{"compound": "a C dangling bond (backed by three Si) near the interface of SiO2 on the polar faces of 4H-SiC", "system": "0.8 Å into the 4H-SiC from interface 2, the C face, (000-1), of 4H-SiC against SiO2, total charge -1, reaction: C-H → bare C + H in a nearby bond", "method": "HISS", "remark": "one path at one site in one model; the bonds that change differ from those named; the same calculation in HSE06 missed its lab check", "energy of the initial state relative to the neutral passivated site alone and an electron at the conduction edge of 4H-SiC [eV]": 0.08, "energy of the transition state relative to the neutral passivated site alone and an electron at the conduction edge of 4H-SiC [eV]": 3.29, "energy of the final state relative to the neutral passivated site alone and an electron at the conduction edge of 4H-SiC [eV]": 0.77}